DFT results

Ba$_{24}$Zr$_5$WO$_{36}$ [P$\bar{3}$, trigonal], (1$\bar{1}$0) slab; DFT (r2SCAN); surface energy per unit area 0.62 J/m2
In$_2$S [R$\bar{3}$m, rhombohedral], (0001) slab; r2SCAN+rVV10; surface energy per unit area 0.36 J/m2
L12 CrPt$_3$, (221) slab; DFT (r2SCAN); surface energy per unit area 2.07 J/m2
orthorhombic ZnSnN2 [Pna21], (121) surface; DFT (r2SCAN) (remark: may be polar); surface energy per unit area 1.72 J/m2
Rb2Zn3F8 [R-3m], (02-21) surface; r2SCAN+rVV10 (remark: perhaps lowered by a distortion); surface energy per unit area 0.45 J/m2
Hf$_2$Ge [I4/mcm, tetragonal], (111) slab; r2SCAN+rVV10; surface energy per unit area 2.43 J/m2
Cd11In(CN2)12 [C2/m], (33-1) surface; DFT (r2SCAN); surface energy per unit area 0.27 J/m2
BaBiO2(NO3) [Cm], (041) surface; DFT (r2SCAN); surface energy per unit area 0.40 J/m2
ScGe2 [Cmcm], (010) surface; DFT (r2SCAN); surface energy per unit area 1.28 J/m2
Sr$_2$PdO$_3$ [Immm, orthorhombic], (001) slab; r2SCAN+rVV10; surface energy per unit area 0.89 J/m2
UCoAs$_2$ [P4/nmm, tetragonal], (102) slab; DFT (r2SCAN); surface energy per unit area 1.20 J/m2
NbV$_5$C$_3$ [C2/m, monoclinic], (010) slab; r2SCAN+rVV10; surface energy per unit area 3.10 J/m2
Sr2La2MgTi3O12 [P1], (010) surface; DFT (r2SCAN); surface energy per unit area 1.31 J/m2
ThGe [Fm-3m], (100) surface; r2SCAN+rVV10; surface energy per unit area 1.11 J/m2
Sc$_4$In$_2$O$_9$ [P$\bar{3}$c1, trigonal], (01$\bar{1}$1) slab; DFT (r2SCAN); surface energy per unit area 1.62 J/m2
Ta2NbB2 [P4/mbm], (301) surface; DFT (r2SCAN); surface energy per unit area 3.39 J/m2
Ti$_3$Si [P4$_2$/n, tetragonal], (110) slab; DFT (r2SCAN); surface energy per unit area 2.06 J/m2
PtTe$_7$Se$_{32}$ [P1, triclinic], (111) slab; r2SCAN+rVV10; surface energy per unit area 0.25 J/m2
Ti$_2$P [P$\bar{6}$2m, hexagonal], (10$\bar{1}$0) slab; DFT (r2SCAN); surface energy per unit area 1.94 J/m2
Sc5Cu2 [C2/c], (311) surface; DFT (r2SCAN); surface energy per unit area 1.42 J/m2
HfZr$_3$ [P6$_3$/mmc, hexagonal], (20$\bar{2}$1) slab; DFT (r2SCAN); surface energy per unit area 1.79 J/m2
La$_3$SbO$_3$ [C2/m, monoclinic], (10$\bar{2}$) slab; DFT (r2SCAN); surface energy per unit area 0.77 J/m2
AgCuCdSiTe$_4$ [I$\bar{4}$, tetragonal], (110) slab; r2SCAN+rVV10; surface energy per unit area 0.57 J/m2
ScIn$_{24}$Al$_7$N$_{32}$ [P1, triclinic], (1$\bar{1}$1) slab; DFT (r2SCAN); surface energy per unit area 1.57 J/m2
HfVN$_2$ [P6$_3$/mmc, hexagonal], (10$\bar{1}$2) slab; DFT (r2SCAN); surface energy per unit area 1.36 J/m2
HoMgNi [P-62m], (11-21) surface, no spin; DFT (PBEsol); surface energy per unit area 1.19 J/m2
DyMnOs [Imma, orthorhombic], (110) slab; DFT (r2SCAN); surface energy per unit area 1.90 J/m2
Sc$_3$GaN [Pm$\bar{3}$m, cubic], (100) slab; DFT (r2SCAN); surface energy per unit area 1.48 J/m2
MgTiN$_2$ [R$\bar{3}$m, rhombohedral], (0001) slab; DFT (r2SCAN); surface energy per unit area 2.77 J/m2
C14 Mo$_2$Co$_3$Si, (20$\bar{2}$3) slab; DFT (r2SCAN); surface energy per unit area 2.87 J/m2
CaGa$_2$S$_4$ [P2$_1$/c, monoclinic], (120) slab; DFT (r2SCAN); surface energy per unit area 0.48 J/m2
KAg$_{15}$Al$_{16}$Te$_8$Se$_{24}$ [P1, triclinic], (1$\bar{1}$0) slab; DFT (r2SCAN); surface energy per unit area 0.40 J/m2